Computed values

According to PBEsol, TaSi$_{2}$ (space group P6$_{2}$22) (C40, tension ∥ [0001], all other σ$_{ij}$ = 0) has a true tensile stress (at 15% tensile strain) of 35.7 GPa. According to RPBE, an ordered alloy with Ga on 1 of 16 Ge sites in Ge (space group Fd-3m) (R3m Ge$_{15}$Ga cell, zero net charge, [111] tensile loading, transverse and shear stresses relaxed) has a true tensile stress (at 15% tensile strain) of 10.7 GPa, a true tensile stress (at 17.5% tensile strain) of 11.2 GPa and a true tensile stress (at 20% tensile strain) of 10.9 GPa. According to RPBE, PtAl2 (space group Fm-3m) (fluorite-type structure, under a constant hydrostatic tension of 2 GPa, in tension along [111], other stresses relaxed, stress and strain counted from the hydrostatic state) has a true tensile stress (at 1% tensile strain) of 1.15 GPa, a true tensile stress (at 2.5% tensile strain) of 2.70 GPa, a true tensile stress (at 5% tensile strain) of 5.23 GPa, a true tensile stress (at 7.5% tensile strain) of 7.45 GPa, a true tensile stress (at 10% tensile strain) of 9.29 GPa and a true tensile stress (at 12.5% tensile strain) of 10.6 GPa. At the RPBE level, NaCl (space group Fm-3m) (tensile axis ∥ [110], all other σ$_{ij}$ = 0) shows a true tensile stress (at 1% tensile strain) of 0.30 GPa, a true tensile stress (at 2.5% tensile strain) of 0.71 GPa, a true tensile stress (at 5% tensile strain) of 1.34 GPa, a true tensile stress (at 7.5% tensile strain) of 1.86 GPa, a true tensile stress (at 10% tensile strain) of 2.32 GPa and a true tensile stress (at 12.5% tensile strain) of 2.68 GPa. At the RPBE level, Ti$_{2}$AlN (space group P6$_{3}$/mmc) (MAX phase, uniaxial tension along [2-1-10], all other stress components relaxed) (remark: past the first instability in r2SCAN) shows a true tensile stress (at 20% tensile strain) of 28.4 GPa, a true tensile stress (at 22.5% tensile strain) of 29.7 GPa, a true tensile stress (at 25% tensile strain) of 30.4 GPa and a true tensile stress (at 27.5% tensile strain) of 29.5 GPa. According to RPBE, CoAl (space group Pm-3m) (uniaxial strain ⊥ (110), zero transverse strain) (remark: past the first instability in r2SCAN) has a true tensile stress (at 15% tensile strain) of 28.8 GPa, a true tensile stress (at 18% tensile strain) of 30.7 GPa, a true tensile stress (at 21% tensile strain) of 31.7 GPa, a true tensile stress (at 24% tensile strain) of 32.1 GPa, a true tensile stress (at 27% tensile strain) of 31.9 GPa and a true tensile stress (at 30% tensile strain) of 31.2 GPa. At the RPBE level, an ordered alloy with Pb on 1 of 16 Ru sites in Ru (space group P6$_{3}$/mmc) (P-6m2 Ru$_{15}$Pb cell, zero net charge, [0001] tensile loading, transverse and shear stresses relaxed) shows a true tensile stress (at 12.5% tensile strain) of 25.4 GPa, a true tensile stress (at 15% tensile strain) of 25.2 GPa and a true tensile stress (at 17.5% tensile strain) of 24.1 GPa. At the PBEsol level, Y$_{2}$O$_{3}$ (space group Ia-3) (C-type structure, uniaxial tensile stress along [110]) shows a true tensile stress (at 1% tensile strain) of 1.73 GPa, a true tensile stress (at 2.5% tensile strain) of 4.19 GPa, a true tensile stress (at 5% tensile strain) of 8.00 GPa, a true tensile stress (at 7.5% tensile strain) of 11.4 GPa, a true tensile stress (at 10% tensile strain) of 14.4 GPa and a true tensile stress (at 12.5% tensile strain) of 16.8 GPa. At the PBEsol level, GaSb (space group F-43m) (in tension along [100], other stresses relaxed) shows a true tensile stress (at 30% tensile strain) of 10.8 GPa. According to RPBE, an ordered alloy with Fe on 1 of 8 Ti sites in TiN (space group Fm-3m) (neutral Ti7FeN8 cell of symmetry Fm-3m, in tension along [100], other stresses relaxed) has a true tensile stress (at 15% tensile strain) of 26.3 GPa and a true tensile stress (at 17.5% tensile strain) of 25.7 GPa. According to RPBE, an ordered alloy with Al on 1 of 16 Mo sites in Mo (space group Im-3m) (neutral Mo15Al cell of symmetry Pm-3m, in tension along [100], other stresses relaxed) has a true tensile stress (at 15% tensile strain) of 23.1 GPa and a true tensile stress (at 17.5% tensile strain) of 20.4 GPa. According to PBEsol, TaC (space group Fm-3m) (tensile axis ∥ [100], all other σ$_{ij}$ = 0) (remark: past the first instability in r2SCAN) has a true tensile stress (at 5% tensile strain) of 28.2 GPa. According to RPBE, an ordered alloy with Y on 1 of 8 In sites in InP (space group F-43m) (F-43m In$_{7}$YP$_{8}$ cell, zero net charge, [111] tensile loading, transverse and shear stresses relaxed) has a true tensile stress (at 1% tensile strain) of 0.78 GPa, a true tensile stress (at 2.5% tensile strain) of 1.96 GPa, a true tensile stress (at 5% tensile strain) of 3.84 GPa, a true tensile stress (at 7.5% tensile strain) of 5.56 GPa, a true tensile stress (at 10% tensile strain) of 6.97 GPa and a true tensile stress (at 12.5% tensile strain) of 7.92 GPa.